{"formula": "PdCu2Te4", "sg": "Imma", "xc": "r2SCAN", "hyperbolic spectral bandwidth Δ(ħω) [eV]": 0.00, "mean imaginary part of the interband dielectric function from 800 to 2500 nm": 38}
{"formula": "AlCu6Li", "sg": "P-6m2", "xc": "r2SCAN", "hyperbolic spectral bandwidth Δ(ħω) [eV]": 0.00, "mean imaginary part of the interband dielectric function from 800 to 2500 nm": 31}
{"formula": "Ga4Zn3AuBa2", "sg": "P-4m2", "xc": "r2SCAN", "hyperbolic spectral bandwidth Δ(ħω) [eV]": 0.00, "mean imaginary part of the interband dielectric function from 800 to 2500 nm": 29}
{"formula": "InNi6Nb", "sg": "P4/mmm", "xc": "r2SCAN", "hyperbolic spectral bandwidth Δ(ħω) [eV]": 0.00, "mean imaginary part of the interband dielectric function from 800 to 2500 nm": 57}